When Ni/TiC(100) (single adatom, bare surface) is calculated with r2SCAN+rVV10, the minimum adatom–C distance at the TS of the lowest-barrier hop is 1.80 Å, the vertical distance above the clean surface's outermost atom at the saddle of the minimum-barrier hop is 1.60 Å, the QTAIM (Bader) charge at the saddle point of the lowest-barrier hop is 0.04 e and the abs(m_s) of the adatom from Hirshfeld partitioning, saddle point of the lowest-barrier hop is 0.00 μB.